Calculated properties

crystal & space group & functional & result \\
\hline
hexagonal La₃RbO₅ & P6₃mc & HSE06 & computed direct gap Eg^dir 4.66 eV \\
triclinic TiFe₃O₆ & P1̄ & r2SCAN+U & computed Eg 0.84 eV \\
orthorhombic ZrHfI₄ & Pmn2₁ & r2SCAN+rVV10 & net magnetic moment μ 0.00 μB/atom \\
monoclinic bismuth monobromide (BiBr) & C2/m & PBE & E_form -0.49 eV per atom \\
rhombohedral Ac₃Li₃P₄ & R3̄m & r2SCAN+rVV10 & volume per atom 23.9 Å3/atom \\
monoclinic HCl₃O₂ & P2₁ & r2SCAN+D4 & net magnetic moment μ 0.00 μB/atom \\
monoclinic lutetium tellurate (Lu₂TeO₆) & P2/c & DD-r2SCANH with spin-orbit coupling & difference between the lowest direct and fundamental band gaps (E_dir − Eg) in DD-r2SCANH 0.04 eV \\
triclinic Tc₃CrYSr₃O₁₂ & P1 & r2SCAN+U & volume per atom 12.0 Å3/atom \\
orthorhombic AlBaNaP₂ & Cmme & HSEsol & E_form -0.89 eV per atom \\
orthorhombic FeKSb₂ & Pmma & r2SCAN+rVV10 & E_form -0.18 eV per atom \\
Ba3Ti2Tc2O11 & Cmm2 & r2SCAN+U & maximum local magnetic moment 1.49 μB; volume magnetization μ0M 0.00 T; energy advantage of parallel spin alignment over the best alternative arrangement -394 meV per magnetic atom \\
hexagonal CuLi₂N & P6₃/mmc & HSE06 & volume per atom 10.7 Å3/atom \\